DFT results

Formula  System  Method  Remark  Orders of magnitude in uptake-rate ratio, TiN(100) over SiO2, at 150 °C  Orders of magnitude in uptake-rate ratio, TiN(100) over SiO2, at 250 °C
pristine TiN(100) against an amorphous SiO2 surface carrying 4.1 OH groups per nm²  initial uptake of bis(N,N'-diisopropylacetamidinato)manganese with no inhibitor, under 10 Pa of precursor  transition-state theory on r2SCAN+rVV10 (no better than guessing on published processes)  this method missed its lab check on sticking probabilities; first steps on ideal surfaces, not a film's selectivity; one patch of a glass that a learned potential made; the slab has a lower form; this approach missed its lab check on selectivity; uptake on SiO2 may be too high; uptake on TiN(100) may be too high  0.0  0.0